Crystal, Space group, Case, Functional, Remark, E_surf [J/m^2]
NbGa(001) slab, "I4_1/amd, No. 141", d_slab = 14.8 Å, HSE06, doubtful: it includes the strain energy of another functional's geometry, 2.37
Ta2Co3Au2(0001) slab, "R-3m, No. 166", d_slab = 13.3 Å, BEEF-vdW, -, 1.07
BaCaZn, C2/m, "(010) surface, 8.8 Å film", PET-MAD-S 1.6 (machine-learned potential), -, 0.45
Sr2PtAl(11-20) slab, "R3m, No. 160", d_slab = 6.5 Å, PBEsol, -, 0.74
Sr3Mg2Au3Sn(010) slab, "Amm2, No. 38", d_slab = 20.2 Å, r²SCAN+SOC, doubtful: it includes the strain energy of another functional's geometry, 0.84
YRhSb(110) slab, "F-43m, No. 216", d_slab = 4.6 Å, AM05, doubtful: it includes the strain energy of another functional's geometry, 1.16
Ti6RhCu(100) slab, "I4/mmm, No. 139", d_slab = 4.3 Å, PBEsol, -, 1.97
MnRhCoSi(110) slab, "F-43m, No. 216", d_slab = 6.1 Å, HSE06, doubtful: it includes the strain energy of another functional's geometry, 1.93
TaPd(110) slab, "P4/mmm, No. 123", d_slab = 5.9 Å, HSE06, doubtful: it includes the strain energy of another functional's geometry, 2.42
CdGa2HfO6(11-20) slab, "P-3m1, No. 164", d_slab = 3.4 Å, r2SCAN, -, 0.66
YSc4Ir5(110) slab, "P4/mmm, No. 123", d_slab = 9.1 Å, HSE06, doubtful: it includes the strain energy of another functional's geometry, 2.12
LaRuNiGa2(100) slab, "P4/nmm, No. 129", d_slab = 6.5 Å, MACE-MPA-0 (machine-learned potential), -, 1.25
WMoCrC3, P3m1, "(11-20) surface, 5.7 Å film", r²SCAN+rVV10, -, 3.95
Sr2Zr3O8(110) slab, "C2/m, No. 12", d_slab = 11.2 Å, rigid-ion Morse (force field), -, 1.37
Pd5Al2(001) slab, "C2/c, No. 15", d_slab = 10.7 Å, r2SCAN, -, 1.69
Mg4Bi2N, I4/mmm, "(100) surface, 10.9 Å film", PBEsol, -, 0.71
Nb2W8Mo, C2/m, "(001) surface, 13.7 Å film", r2SCAN, -, 3.76
In2O3, R-3, "(11-20) surface, 11.1 Å film", PET-OMAD-S (machine-learned potential), -, 1.19
La3Cu4P4O2, I4/mmm, "(101) surface, 11.8 Å film", N12, doubtful: it includes the strain energy of another functional's geometry, 1.07
PtNiAgAl3(11-20) slab, "P3m1, No. 156", d_slab = 7.2 Å, PBEsol, -, 1.37
InBi(010) slab, "Pmmn, No. 59", d_slab = 14.1 Å, PET-OMat-S (machine-learned potential), -, 0.24
Mn3Ge(311) slab, "Pm-3m, No. 221", d_slab = 6.5 Å, PBEsol, doubtful, 2.25
Ti5Si, R32, "(10-10) surface, 5.7 Å film", HSE06, doubtful: it includes the strain energy of another functional's geometry, 2.27
Pt4Pd3(100) slab, "Immm, No. 71", d_slab = 4.1 Å, PBEsol, -, 2.29
SrAg2GaSi(100) slab, "I4mm, No. 107", d_slab = 8.9 Å, HISS, doubtful: it includes the strain energy of another functional's geometry, 0.87
Cu5Al4(110) slab, "I4/mmm, No. 139", d_slab = 16.7 Å, PET-MAD-S 1.6 (machine-learned potential), -, 1.46
MgCd2Zn2Se5(11-20) slab, "R3m, No. 160", d_slab = 6.2 Å, HSE03, doubtful: it includes the strain energy of another functional's geometry, 0.36
CsC2N5(001) slab, "C2/c, No. 15", d_slab = 6.0 Å, r²SCAN+SOC, doubtful: it includes the strain energy of another functional's geometry, 0.08
LaBi3, I4/mmm, "(100) surface, 7.1 Å film", LDA, doubtful: it includes the strain energy of another functional's geometry, 0.79
Cs2CaCd2S4(010) slab, "C2/m, No. 12", d_slab = 8.4 Å, PBEsol, -, 0.53
Rb2TiF5(010) slab, "Immm, No. 71", d_slab = 15.8 Å, r2SCAN, -, 0.50
AgAl, C2/m, "(100) surface, 12.2 Å film", HSE06, doubtful: it includes the strain energy of another functional's geometry, 1.13